[r2SCAN] TaSe₄ in P4/mcc: Δa/a_0 in percent at a ΔV/V_0 of 1% = 0.34, per cent change in c-axis length for a unit-cell volume change of 1 per cent = 0.32
[r2SCAN] olivine-type Mg₂SnS₄: Δa/a_0 in percent at a ΔV/V_0 of 1% = 0.39, per cent change in b-axis length for a unit-cell volume change of 1 per cent = 0.39, per cent change in c-axis length for a unit-cell volume change of 1 per cent = 0.23